With r2SCAN+rVV10, we obtain for I-42d CuBS2(101) on Pnnm FeSe2(010) a work of separation W_sep of 0.705 J/m2, a minimum atom–atom distance between film and substrate of 2.26 Å and a potential step due to the interface dipole of -0.0909 eV. Calculations on CuGaSe2(110) (I-42d) covered by Ta2B(101) (I4/mcm) with r2SCAN+rVV10 (remark: this method failed a lab check: work of separation) yield a work of separation W_sep of 2.76 J/m2. Calculations on LaMg2(111) (Fd-3m) covered by La(111) (Fm-3m) with r2SCAN+rVV10 yield a work of separation W_sep of 1.89 J/m2, a minimum atom–atom distance between film and substrate of 3.46 Å and a Φ(La) − Φ(LaMg2) of -0.505 eV. Calculations on CaAgAs(0001) (P-62m) covered by CoGe(110) (C2/m) with r2SCAN+rVV10 (remark: this method failed a lab check: work of separation) yield a work of separation W_sep of 1.24 J/m2. Calculations on TlBr(110) (Pm-3m) covered by Bi2Te3(0001) (R-3m) with r2SCAN+rVV10 yield a work of separation W_sep of 0.283 J/m2, a minimum atom–atom distance between film and substrate of 3.51 Å and a potential step due to the interface dipole of -0.192 eV. Calculations on PbTiO3(210) (P4mm) covered by MoO3(100) (Pnma) with r2SCAN+rVV10 yield a work of separation W_sep of 0.570 J/m2, a minimum atom–atom distance between film and substrate of 2.05 Å and a potential step due to the interface dipole of 0.752 eV. With r2SCAN+rVV10, we obtain for SnO2(101) (P42/mnm) covered by NiAs(10-10) (P63/mmc) (remark: this method failed a lab check: work of separation) a work of separation W_sep of 0.971 J/m2. Calculations on Mg(0001) (P63/mmc) covered by ThP(100) (Fm-3m) with r2SCAN+rVV10 yield a work of separation W_sep of 1.06 J/m2, a minimum atom–atom distance between film and substrate of 2.69 Å and a Φ(ThP) − Φ(Mg) of -0.962 eV. Calculations on InN(11-20) (P63mc) covered by NiMnSb(100) (F-43m), lattice match 3 with r2SCAN+rVV10 (remark: this method failed a lab check: work of separation) yield a work of separation W_sep of 2.42 J/m2. With r2SCAN+rVV10, we obtain for CaO2H2(0001) (P-3m1) covered by Ag(111) (Fm-3m) (remark: this method failed a lab check: work of separation) a work of separation W_sep of 0.402 J/m2. With r2SCAN+rVV10, we obtain for Ga2O3(100) (C2/m) covered by Li3NbO4(100) (I-43m) a work of separation W_sep of 1.70 J/m2, a minimum atom–atom distance between film and substrate of 1.96 Å and a potential step due to the interface dipole of -1.02 eV. With r2SCAN+rVV10, we obtain for Ru(0001)/ZnO(11−20) (remark: this method failed a lab check: a work of adhesion's change between two substrates) a work of separation W_sep of 1.85 J/m2, a metal–substrate work of adhesion Wa (not exceeding 2σ_metal) of 1.85 J/m2 and a wetting angle of 116 deg. With r2SCAN+rVV10, we obtain for TaIr3(100) (Pm-3m) covered by Sn(100) (I41/amd) a work of separation W_sep of 3.82 J/m2, a minimum atom–atom distance between film and substrate of 2.66 Å and a Φ(Sn) − Φ(TaIr3) of -0.943 eV. Calculations on GaSe(0001) (P-6m2) covered by GaN(0001)A (P63mc) with r2SCAN+rVV10 yield a work of separation W_sep of 0.424 J/m2, a minimum atom–atom distance between film and substrate of 1.83 Å and a potential step due to the interface dipole of -0.256 eV. Calculations on PbS(100) (Fm-3m) covered by TlBiS2(10-14) (R-3m) with r2SCAN+rVV10 yield a work of separation W_sep of 0.728 J/m2, a minimum atom–atom distance between film and substrate of 2.88 Å and a potential step due to the interface dipole of -0.128 eV. With r2SCAN+rVV10, we obtain for Al5C3N(0001) (P63/mmc) covered by Nb(110) (Im-3m) (remark: this method failed a lab check: work of separation) a work of separation W_sep of 2.08 J/m2.